Simulation summary

| formula | space group | case | theory | surface energy γ [J/m^2] |
|---|---|---|---|---|
| Mg2Ag5Zn5 | C2/m | (001) facet | r2SCAN+rVV10 | 1.24 |